SiH3OC(CH3)(CHC(CH3)(O))* → acac* + SiH3* on Mo(110), acac: acetylacetonate | harmonic transition-state theory on r2SCAN+rVV10//rev-vdW-DF2 (remark: the same calculation in rev-vdW-DF2 missed its lab check on barriers; a lower, chelated state may have been missed; it probably has a faster way to split) | log10(k1/s⁻¹), forward step, T = 200 °C: 10.7 | log10(k1/s⁻¹), forward step, T = 300 °C: 11.1 | log10(k1/s⁻¹), forward step, T = 400 °C: 11.4
reaction Ru(PhEt)(chd)* → Ru(PhEt)* + chd* on Ru(0001), PhEt: ethylbenzene, chd: 1,3-cyclohexadiene | harmonic transition-state theory on optB88-vdW//rev-vdW-DF2 (remark: the same calculation in rev-vdW-DF2 missed its lab check on barriers; the path may rise further; only an estimate, as no saddle converged) | log10(k1/s⁻¹), forward step, T = 200 °C: -3.5 | log10(k1/s⁻¹), forward step, T = 300 °C: -0.5 | log10(k1/s⁻¹), forward step, T = 400 °C: 1.5 | log₁₀(k_−1/s⁻¹), reverse step, per site with θ = 1 for each reacting adsorbate, T = 300 °C: -20.7 | log10 of the reactive uptake coefficient per gas-surface collision at T = 300 °C: -2.3